Calculated properties

Au4 Fe1 (101) surface (space group I4/mmm, No. 139), 8.4 Å film / PBEsol+DMFT / largest screened d-shell local moment in the paramagnetic phase 2.835 μ_B / max. d-shell μ_inst 2.938 μ_B
TaW4Ir5 (space group P4/mmm) / optB88-vdW (remark: doubtful: it includes the strain energy of another functional's geometry) / formation energy from the elements -0.35 eV atom⁻¹
Zn7SSe6 (space group Imm2) / DFT-LDA / theoretical max. energy gap near EF 1.092 eV / theoretical energy of the lowest unoccupied state relative to the highest occupied state 1.092 eV
Al2 N1 Ti6 (space group P-3m1, No. 164), neutral titanium antisite on the aluminum site (TiAl), 27-atom cell, from the pure elements / r²SCAN+rVV10 / defect formation energy 1.46 eV